Calculated properties

Formula	Symmetry	System	Method	Remark	Result
Y2MgZrO6	P21/c	electrons	HSE06 + SOC	-	thermoelectric power (TEP) at 600 K with doping of 1e+18 per cubic centimetre -632 μV/K; thermoelectric power (TEP) at 600 K with doping of 1e+19 per cubic centimetre -434 μV/K; thermoelectric power (TEP) at 600 K with doping of 1e+20 per cubic centimetre -244 μV/K; thermoelectric power (TEP) at 600 K with doping of 1e+21 per cubic centimetre -98 μV/K
tetragonal RuRh2Ga3	P4/mmm	-	r2SCAN meta-GGA	-	unscreened plasma frequency 4.8 eV; RMS Fermi speed 0.68 ×10⁶ m/s; spin-summed density of states at the Fermi energy 0.26 per eV per atom; electron–phonon coupling constant λ 0.26; λ_tr 0.22; phonon energy ħω where cumulative λ_tr(ω) reaches λ_tr/2 16 meV
monoclinic BaCa(CO3)2	P21/m	-	r2SCAN meta-GGA	-	root-mean-square displacement of barium atoms along a at 298 K 0.090 Å; rms displacement of Ba along the b axis at 298 K 0.098 Å; r.m.s. amplitude of thermal vibration of Ba along the c-axis at T = 298 K 0.101 Å; root-mean-square displacement of calcium atoms along a at 298 K 0.089 Å; rms displacement of Ca along the b axis at 298 K 0.082 Å; r.m.s. amplitude of thermal vibration of Ca along the c-axis at T = 298 K 0.090 Å
orthorhombic Mg14ZnNiO16	Pmmm	-	r2SCAN+U	without LO-TO splitting	maximum zone-center phonon frequency (no LO-TO splitting) 629 1/cm
tetragonal YFe2Si2	I4/mmm	-	r2SCAN meta-GGA	-	r.m.s. amplitude of thermal vibration of Y along the c-axis at T = 298 K 0.074 Å; Y RMS displacement ⊥ c at 298 K 0.065 Å; r.m.s. amplitude of thermal vibration of Fe along the c-axis at T = 298 K 0.064 Å; Fe RMS displacement ⊥ c at 298 K 0.076 Å; r.m.s. amplitude of thermal vibration of Si along the c-axis at T = 298 K 0.070 Å; Si RMS displacement ⊥ c at 298 K 0.071 Å
monoclinic SrZr(AsO4)2	C2/m	-	HSE06 hybrid DFT	-	electronic part of the relative permittivity (ε_el) 2.98; optical refractive index 1.73; birefringence Δn 0.020; sub-bandgap reflectance 0.071; electronic contribution to the polarizability 17.1 Å³ per formula unit
Ca3Ta2O8	Cmce	at 600 K	r2SCAN meta-GGA	-	upper cut-off frequency enclosing 50% of the integrated spectral thermal conductivity κ(ω) for 100 nm grains 54 1/cm; upper cut-off frequency enclosing 90% of the integrated spectral thermal conductivity κ(ω) for 100 nm grains 228 1/cm
cubic GaAl3As4	P-43m	-	HSE06 + SOC	-	intrinsic Seebeck coefficient at 900 K -371 μV/K
monoclinic C2H6N4NaO4P	C2/c	-	r2SCAN+rVV10	without LO-TO splitting	maximum zone-center phonon frequency (no LO-TO splitting) 3549 1/cm
orthorhombic Cs2P2S6	Immm	-	r2SCAN+rVV10	-	constant-volume specific heat capacity at 298 K 0.416 J g⁻¹ K⁻¹
monoclinic Fe6O7F5	C2	at 300 K	r2SCAN+U	-	cutoff frequency for 50% of the phonon heat transport 77 1/cm; cutoff frequency for 90% of the phonon heat transport 205 1/cm
rhombohedral K3SbSe4	R3c	hole transport	r2SCAN + SOC	-	thermoelectric power (TEP) at 300 K with doping of 1e+18 per cubic centimetre 573 μV/K; thermoelectric power (TEP) at 300 K with doping of 1e+19 per cubic centimetre 377 μV/K; thermoelectric power (TEP) at 300 K with doping of 1e+20 per cubic centimetre 199 μV/K; thermoelectric power (TEP) at 300 K with doping of 1e+21 per cubic centimetre 72 μV/K
orthorhombic ScHfCo2Al4	Amm2	Hf 4f, reference: hafnium, in space group 194	r2SCAN meta-GGA	-	binding energy relative to the Fermi level 14.46 eV; core-level ΔE_b 0.26 eV; initial-state contribution to the binding energy shift 0.18 eV; screening contribution to ΔE_B 0.08 eV
trigonal WMo2S6	P3m1	-	r2SCAN+rVV10	-	volume per atom 19 A^3/atom
trigonal BiTeI	P3m1	-	r2SCAN+rVV10 and r2SCAN	-	piezoelectric stress coefficient e_33 maximized over crystal orientation 0.28 C/m²; maximum longitudinal piezoelectric strain constant 15.5 pC/N; largest piezoelectric shear constant d 31.9 pC/N; absolute hydrostatic piezoelectric constant d_h 11.1 pC/N; largest longitudinal piezoelectric voltage constant 117 mV m/N; highest thickness coupling coefficient k_t² 3.2 %
Pb3TiO6	Cmc21	holes	HSE06 + SOC	-	thermoelectric power (TEP) at 300 K with doping of 1e+18 per cubic centimetre 630 μV/K; thermoelectric power (TEP) at 300 K with doping of 1e+19 per cubic centimetre 431 μV/K; thermoelectric power (TEP) at 300 K with doping of 1e+20 per cubic centimetre 234 μV/K; thermoelectric power (TEP) at 300 K with doping of 1e+21 per cubic centimetre 58 μV/K
orthorhombic epsilon-Ga2O3	-	-	r2SCAN meta-GGA	-	Ga-projected ⟨ω_ph⟩ 239 1/cm; O-projected ⟨ω_ph⟩ 486 1/cm
Ca5MgS6	C2/m	-	r2SCAN meta-GGA	-	average self-force constant of Ca 95 N/m; average self-force constant of Mg 47 N/m; average self-force constant of S 95 N/m
tetragonal NaAlSe2	I4/mcm	-	r2SCAN meta-GGA	without LO-TO splitting	maximum zone-center phonon frequency (no LO-TO splitting) 411 1/cm
trigonal BiScTeO6	P-31c	-	r2SCAN meta-GGA	-	volume per atom 14 A^3/atom
monoclinic NaGeTaO5	C2/c	electron carriers	r2SCAN + SOC	-	thermoelectric power (TEP) at 300 K with doping of 1e+18 per cubic centimetre -464 μV/K; thermoelectric power (TEP) at 300 K with doping of 1e+19 per cubic centimetre -270 μV/K; thermoelectric power (TEP) at 300 K with doping of 1e+20 per cubic centimetre -108 μV/K; thermoelectric power (TEP) at 300 K with doping of 1e+21 per cubic centimetre -46 μV/K
tetragonal BaYCuFeO5	P4mm	-	PBEsol+U	-	highest polar longitudinal optical phonon frequency 662 1/cm
monoclinic Sr2ScF7	P21/c	-	r2SCAN meta-GGA	-	ΔE_hull 0.0 meV atom⁻¹; cohesive energy of the solid 5.65 eV/atom; ρ 4.31 g cm⁻³
trigonal GeSb4Te6S	P-3m1	-	r2SCAN and r2SCAN+rVV10	-	static dielectric constant 339